Computed values

- bilayer of H-WSTe (Te-W-S from the bottom) on H-WSTe (S-W-Te from the bottom) in AbA BaB stacking, atomic planes listed from the bottom, A/B/C for anions and a/b/c for cations: HSE06 on r²SCAN+rVV10 geometries (remark: not checked against measurements) VBM at Γ relative to the vacuum level above -6.072 eV, proportion of the valence-band-edge state localised in layer 1 from the bottom 50 %, proportion of the valence-band-edge state localised in layer 2 from the bottom 50 %, vacuum-aligned CBM at fractional position 0.59 along Γ→K (top-side vacuum reference) -4.578 eV, contribution of layer 1 from the bottom to the conduction band minimum 50 %, contribution of layer 2 from the bottom to the conduction band minimum 50 %
- parallel bilayer of CdI2-type ZnCl2 on GaS in AbbA BcA stacking, stacking listed bottom to top, anions in uppercase, layers strained to a common in-plane lattice constant: optB86b-vdW (remark: not checked against measurements) valence band edge referenced to the upper vacuum level -6.342 eV, E$_{CBM}$ w.r.t. the vacuum above the top surface -3.838 eV
- bilayer of WSiGeN4 (N-Si-N-W-N-Ge-N from the bottom) on WSiGeN4 (N-Ge-N-W-N-Si-N from the bottom) in AbBcBbA BcCaCcB stacking, atomic planes listed from the bottom, A/B/C for anions and a/b/c for cations: HSE06 on r²SCAN+rVV10 geometries (remark: not checked against measurements) VBM at Γ relative to the vacuum level above -5.688 eV, proportion of the valence-band-edge state localised in layer 1 from the bottom 96 %, proportion of the valence-band-edge state localised in layer 2 from the bottom 4 %, vacuum-aligned CBM at K (top-side vacuum reference) -3.628 eV, contribution of layer 1 from the bottom to the conduction band minimum 0.00 %, contribution of layer 2 from the bottom to the conduction band minimum 100 %
- bilayer of α-In2Se3-type Al2Se3 (fourfold side down) in AbBcA CbBaC stacking, atomic planes listed from the bottom, A/B/C for anions and a/b/c for cations: optB86b-vdW (remark: not checked against measurements; rough, as the gap is nearly or fully closed) valence band edge referenced to the upper vacuum level -6.591 eV, E$_{CBM}$ w.r.t. the vacuum above the top surface -6.507 eV
- AcBbA BcCaB-stacked bilayer In$_2$S$_3$ (α-In$_2$Se$_3$ structure) with the tetrahedral sides facing each other, P$_⊥$ = 4 GPa, sites bottom → top, anions uppercase: HSE06 on r²SCAN+rVV10 geometries (remark: not checked against measurements; a layer's own planes slip at some shifts, so it may keep its form only by symmetry) E$_v$ relative to the top-surface vacuum level (maximum at k = 0.29 × ΓM from Γ) -7.753 eV, proportion of the valence-band-edge state localised in layer 1 from the bottom 100 %, proportion of the valence-band-edge state localised in layer 2 from the bottom 0.00 %, E$_{CBM}$ at Γ w.r.t. the vacuum above the top surface -5.893 eV, contribution of layer 1 from the bottom to the conduction band minimum 45 %, contribution of layer 2 from the bottom to the conduction band minimum 55 %
- antiparallel-stacked InS bilayer (GaSe structure) in AbbA/CbbC stacking, atomic planes listed from the bottom, A/B/C for anions and a/b/c for cations: HSE06 on r²SCAN+rVV10 geometries (remark: not checked against measurements) VBM relative to the vacuum level above (at 0.18 of the way from Γ to K) -6.658 eV, proportion of the valence-band-edge state localised in layer 1 from the bottom 50 %, proportion of the valence-band-edge state localised in layer 2 from the bottom 50 %, E$_{CBM}$ at Γ w.r.t. the vacuum above the top surface -4.380 eV, contribution of layer 1 from the bottom to the conduction band minimum 50 %, contribution of layer 2 from the bottom to the conduction band minimum 50 %
- bilayer of WSiGeN4 (N-Si-N-W-N-Ge-N from the bottom) on MoSi2N4 in AbBcBbA BaAcAaB stacking, stacking listed bottom to top, anions in uppercase, layers strained to a common in-plane lattice constant: rev-vdW-DF2 with spin-orbit coupling (remark: not checked against measurements) VBM relative to the vacuum level above (at 0.03 of the way from Γ to K) -5.847 eV, proportion of the valence-band-edge state localised in layer 1 from the bottom 6 %, proportion of the valence-band-edge state localised in layer 2 from the bottom 94 %, vacuum-aligned CBM at K (top-side vacuum reference) -4.499 eV, contribution of layer 1 from the bottom to the conduction band minimum 100 %, contribution of layer 2 from the bottom to the conduction band minimum 0.00 %